{"formula": "amorphous InGaO_x (In/Ga = 3/1)", "case": "O atom (of a hydroxyl; neighbours Ga at 1.97 Å (which has 5 O), In at 2.13 Å (4 O), In at 2.60 Å (6 O); H at 0.988 Å; 0.99 Å from the defect) at interstitial H (charge +1; as a hydroxyl; nearest metals Ga at 2.5 Å, In at 2.6 Å, In at 2.9 Å, In at 3.0 Å and In at 3.1 Å)", "xc": "LAK with a full core hole on r²SCAN geometries", "remark": "such values missed their lab check; a learned potential made the glass", "O K-edge onset energy relative to that of the same atom in the defect-free cell [eV]": 2.35, "O K-edge XANES centroid shift (same atom, with defect minus without) [eV]": 0.99}